Computed values

At the harmonic transition-state theory on RPBE//rev-vdW-DF2 level, *MoO2Br2 + *B → *MoO2Br + *BBr on Mo(111) (remark: only an estimate, as no saddle converged; a reactant or product has no intact minimum) shows a log₁₀(k1/s⁻¹), forward step, per site with θ = 1 for each adsorbed reactant, T = 200 °C of 3.2, a log₁₀(k1/s⁻¹), forward step, per site with θ = 1 for each adsorbed reactant, T = 300 °C of 4.8 and a log₁₀(k1/s⁻¹), forward step, per site with θ = 1 for each adsorbed reactant, T = 400 °C of 5.9.
According to harmonic transition-state theory on rev-vdW-DF2, *NH2 → *NH + *H over Ru(10-15) (remark: this method missed its lab check on barriers) has a log10 of the forward rate coefficient in s⁻¹ at 200 °C of 3.1, a log10 of the forward rate coefficient in s⁻¹ at 300 °C of 4.8, a log10 of the forward rate coefficient in s⁻¹ at 400 °C of 6.1 and a log10 of the reverse rate constant in s⁻¹ at 300 °C, per site at unit coverages of 3.3.
At the harmonic transition-state theory on rev-vdW-DF2 level, CH3O* → HCHO* + H* on the Si/Ti-terminated C54-TiSi2(131) surface (lattice parameters a < b < c) (remark: this method missed its lab check on barriers; the surface itself rearranges; the barrier may be too low, as DFT didn't follow the whole path) shows a log10 of the forward rate coefficient in s⁻¹ at 200 °C of -1.9, a log10 of the forward rate coefficient in s⁻¹ at 300 °C of 0.4, a log10 of the forward rate coefficient in s⁻¹ at 400 °C of 2.0 and a log10 of the reverse rate constant in s⁻¹ at 300 °C, per site at unit coverages of 5.0.
According to harmonic transition-state theory on r2SCAN+rVV10//rev-vdW-DF2, *CHNH → *CNH + *H over Ni(111) (remark: the same calculation in rev-vdW-DF2 missed its lab check on barriers) has a log10 of the forward rate coefficient in s⁻¹ at 200 °C of 5.4, a log10 of the forward rate coefficient in s⁻¹ at 300 °C of 6.9, a log10 of the forward rate coefficient in s⁻¹ at 400 °C of 8.0 and a log10 of the reverse rate constant in s⁻¹ at 300 °C, per site at unit coverages of 4.2.